r2SCAN, against HSE06's band edges run on Ba₂Bi₂O₅ (P2₁/c), Feᵢ finished: donor energy level below the bottom of the conduction band = 0.27 eV, min(E_T − E_V, E_C − E_T) for the deepest defect level = 1.10 eV